Calculated properties

Within r²SCAN, AlB2-type HfB₂ in P6/mmm, hexagonal (-1.5% axial strain in the [11-20] direction) is found to have a D(E) averaged from about 0.2 eV below to about 0.2 eV above E_F of 0.089 states/eV per atom, a strain energy per atom of 4.180 meV atom⁻¹ and a longitudinal stress in uniaxial tension (+) or compression (−) of -9.194 GPa.